## 2H-NbSe2, Ti_Nb defect, 1/8 substitution
vdW-DF-cx results
density of states within about 0.4 eV of the Fermi level: 0.729 states/eV per atom
spin polarisation near the Fermi level: 1.39 %
net spin moment of the cell: 0.609 μB
largest spin moment on one atom: 0.200 μB

## La5Si2Sb [Fmmm, #69]
r²SCAN+SOC results
remark: doubtful: the cells may differ in a second way, such as a distortion that only some of them made, so their differences needn't come from the stated change
density of states within about 0.4 eV of the Fermi level: 1.118 states/eV per atom